DFT results

[PBEsol on HSE06 geometries] wurtzite GaN (space group #186), manganese replacing gallium paired with a fluorine interstitial, charge +2, spin 1/2, about Cs symmetry, nucleus: Ga with 4 N at 1.93 to 2.00 Å, 3.21 Å from the atom with the most spin, mean of 2 alike (remark: may be spin-contaminated): CQ(⁶⁹Ga) = 19.2 MHz, N↑ − N↓ in the atom's Voronoi cell = 0.003 electrons
[r2SCAN on HSE06 geometries] beta-Ga2O3 (space group C2/m), Hf on Ga's site next to Zn on Ga's site, charge +1, spin 1/2, on the Ga site with 4 O at a mean 1.84 Å and the Ga site with 6 O at a mean 2.00 Å, about C1 symmetry, nucleus: Ga with 4 O at 1.82 to 1.87 Å, 3.19 Å from the atom with the most spin (remark: the sign means little, as η is near 1): CQ(⁶⁹Ga) = 18.9 MHz